ordered AlSb0.5As0.5 in I-42d, No. 122, Ho at the Al position, at the chemical potential limit most favorable to the defect by r²SCAN+rVV10 with HSE06 band edges → formation energy (charge +2, Fermi level at VBM) 2.75 eV, formation energy (charge 0, Fermi level at VBM) 2.04 eV, formation energy (charge -1, Fermi level at VBM) 4.24 eV
SrSc2S4 (strontium scandium sulfide) in Pnma, No. 62, Sr interstitial, at the chemical potential limit most favorable to the defect by r²SCAN with HSE06 band edges (remark: further charges may be stable) → formation energy (charge +2, Fermi level at VBM) 0.59 eV